With AM05, we obtain for tetragonal CaMgAuSi2 in I-4m2 a density of states within about 0.2 eV of the Fermi level of 0.208 states/eV per atom.
Calculations on monoclinic C2MgN2Se2 in P2_1/c with r2SCAN+D3(BJ) yield an energy of formation of -0.1 eV/atom.
Calculations on C5H4F2OS2 in C2/c (+0.5% biaxial strain in the (100) plane) with RS-DDH yield a calculated band gap of 6.4 eV.
Calculations on orthorhombic Ge2H6O2Se in Cmcm with r2SCAN+D3(BJ) (remark: doubtful) yield a hole mass (harmonic mean over directions) of 1.242 m_e.
With PBEsol, we obtain for orthorhombic Ni2CuTi5 in Imm2 a density of states within about 0.2 eV of the Fermi level of 1.447 states/eV per atom, a shear modulus (Hill average) of 27.76 GPa, a Young's modulus (Hill average) of 78.30 GPa, a Poisson's ratio (Hill average) of 0.410, a longitudinal speed of sound in a polycrystal of 5.393 km/s and a transverse speed of sound in a polycrystal of 2.104 km/s.
With r2SCAN, we obtain for tetragonal MgCd2ZnS4 in P-42m an energy of formation of -1.1 eV/atom.
Calculations on NpNi2Ge2 in I4/mmm with r2SCAN (remark: not the ground state; doubtful: it includes the strain energy of another functional's geometry) yield an energy of formation of -0.5 eV/atom.
Calculations on USi3 in Pm-3m (+0.5% biaxial strain in the (001) plane) with PBEsol (remark: without LO-TO splitting) yield a top optical phonon of 325 cm-1.